Within r2SCAN+rVV10, HfCl4 adsorbed on a full inhibitor layer of butanoic acid (bound by nPrCOOH + OH* → C4H7O2* + H2O; 3.4 per nm²), less one molecule per cell, on amorphous SiO2 with 4.1 OH per nm² (1.45 nm² cell) (remark: not checked against measurements; one patch of a glass that a learned potential made; the slab has a lower form) is found to have a molecular adsorption energy (negative if bound) of -1.84 eV.
Within r2SCAN with a full core hole, an O atom (of a hydroxyl; neighbours In at 2.18 Å (which has 5 O), In at 2.23 Å (6 O), In at 2.52 Å (6 O); H at 0.970 Å; 0.97 Å from the defect) at interstitial H (charge +1; as a hydroxyl; nearest metals In at 2.6 Å, In at 2.6 Å, In at 2.8 Å, Ga at 3.3 Å and In at 3.3 Å) in a-InGaZnO4 (remark: such values missed their lab check; a learned potential made the glass) is found to have a shift of the onset of the O K-edge absorption (relative to the same atom without the defect) of 2.26 eV and a shift of the centroid of the O K-edge absorption (relative to the same atom without the defect) of 0.85 eV.
a free-standing (010) slab of monoclinic (P21/c) HfO2 with 6 cation layers (uncovered surfaces, 1×2 periodic cell) was studied in HSE06 on r2SCAN+rVV10 geometries (remark: not checked against measurements), where its surface energy (mean of both faces) equals 1.43 J/m², its energy relative to the bulk monoclinic (P21/c) phase equals 392.2 meV per cation and its magnitude of the difference between its faces' vacuum levels equals 0.00 eV.